Simulation summary

According to DFT-r2SCAN, rhombohedral CuCo4Sc3 (R-3m, rhombohedral) has a D_calc of 6.549 g/cm3, a mean nearest-neighbour distance of 2.524 Å, a unit-cell parameter a of 4.273 Å, a c-axis length of 20.89 Å and a ⟨d⟩ from the Cu site to its 14 NNs of 2.747 Å.